DFT results

According to r2SCAN+rVV10, C11H9F2N3O2 [P21] has a b-axis hole effective mass of 5.0 m_e.

At the r2SCAN+rVV10 level, cesium zinc hafnium sulfide (Cs2ZnHfS4) [No. 70] shows an a-axis hole effective mass of 1.2 m_e, a b-axis hole effective mass of 2.2 m_e and an effective hole mass along the crystallographic c axis of 40 m_e.

According to r2SCAN+rVV10, potassium strontium tin telluride (K2SrSnTe4) [No. 121] has a hole effective mass in the ab plane of 0.69 m_e and an effective hole mass along the crystallographic c axis of 4.6 m_e.

According to r2SCAN+rVV10, lithium tartrate [No. 9] has a mh* (12° from a*) of 6.9 m_e, a b-axis hole effective mass of 24 m_e and a hole effective mass at 12 degrees from the crystallographic c direction of 27 m_e.